First-principles data

We ran DFT-PBEsol on NbMn (R-3m) and found that its heat of formation is 0.33 eV per atom.
We ran PET-OMat-S (machine-learned potential) on Mn2Fe3 (Fmmm) (+1.2% uniaxial strain along [010]) and found that its volume per atom is 11.4 A^3/atom.
We ran DFT-r2SCAN on Ru4GeSi (P-6m2) (at 6 GPa) (remark: doubtful) and found that its largest atomic spin magnetic moment is 1.015 Bohr magnetons.
We ran PET-OMAD-S+D3(BJ) (machine-learned potential) on rutile-type silicon dioxide (at a pressure of 8 GPa) and found that its enthalpy relative to the Ibam phase is -570.3 meV atom⁻¹.
We ran HSEsol on BaPbZr₂O₆ (#121) and found that its computed lowest direct bandgap is 4.547 eV.
When Ru₂PtNi (#99) is calculated with DFT-PBE, the average DOS within approximately ±0.2 eV of the Fermi level is 1.254 states/eV per atom and the mean carrier speed at the Fermi energy is 3.673 10⁵ m/s.
When SrGaSnH (#156) is calculated with DFT-PBE (remark: without LO-TO splitting), the ω_max(Γ) is 1149 cm⁻¹.
When ScGa₄AlN₆ (#8) is calculated with DFT-PBE, the compression modulus is 168 GPa.
When FeB-type hafnium monosilicide ((100) plane strained biaxially by +2.4%) is calculated with DFT-PBEsol, the average DOS within approximately ±0.2 eV of the Fermi level is 0.229 states/eV per atom and the average in-plane stress (tensile positive) is 6.469 GPa.
We ran DFT-r2SCAN on MoOSe (P213) and found that its volume per atom is 14.7 A^3/atom.
When 4H-zinc sulphide (#186) is calculated with PBE+D3(BJ) (remark: doubtful: it includes the strain energy of another functional's geometry), the relative energy vs. the P3m1 polymorph is 1.06 meV atom⁻¹.
We ran DFT-PBE on WSbS₃ (#156) and found that its average DOS within approximately ±0.2 eV of the Fermi level is 0.539 states/eV per atom.
When Sc₂In₂GaN₅ (#8) is calculated with HSEsol, the computed bandgap energy is 2.79 eV.
We ran PBE+D3 on Zn₄SbB₃O₁₀ (#8) and found that its volume per atom is 11.6 A^3/atom.
We ran rVV10 on Al₂AsSb (#160) ((112̄0) plane strained biaxially by +2%) and found that its volume per atom is 28.1 A^3/atom.
We ran DFT-PBE on Sc₂Ga₃AlN₆ (#10) and found that its mass density is 5.552 g/cm3, its average nearest-neighbor distance ⟨dNN⟩ is 2.137 angstrom, its cell parameter a is 5.289 angstrom, its lattice parameter b is 3.081 angstrom, its c is 7.528 angstrom and its conventional unit cell angle β is 90.28 °.